Computed values

r2SCAN+D3(BJ)-ATM run on Sc3RhGa2 (space group P4/mmm, No. 123), (110) facet, 7.0 Å slab finished: electronic DOS in a window of about ±0.2 eV centered on the Fermi energy = 0.879 states/eV per atom
r2SCAN+rVV10 run on Au3Ag (space group P63/mmc, No. 194) finished: electronic DOS in a window of about ±0.2 eV centered on the Fermi energy = 0.307 states/eV per atom
r2SCAN+rVV10 run on Ru3Rh2CoAl6 (space group Immm, No. 71), (001) facet, 12.5 Å slab finished: electronic DOS in a window of about ±0.2 eV centered on the Fermi energy = 0.398 states/eV per atom
DFT (LDA) run on Ti2Fe (space group I4/mmm, No. 139) finished: electronic DOS in a window of about ±0.2 eV centered on the Fermi energy = 1.215 states/eV per atom, mean Fermi velocity ⟨vF⟩ = 2.368 10⁵ m/s